Computed values

| compound | method | remark | refractive index at 633 nm |
|---|---|---|---|
| Si$_{0.556}$C$_{0.444}$:H glass (37 at.% H, 2.169 g/cm3) | r2SCAN with HSE06's shift | a learned potential made the glass; this method failed a lab check: refractive index | 2.336 |
| boron-carbon-nitrogen glass (42 at.% B, 22 at.% C and 36 at.% N, 3.137 g/cm3) | r2SCAN with HSE06's shift | a learned potential made the glass; this method failed a lab check: refractive index | 2.514 |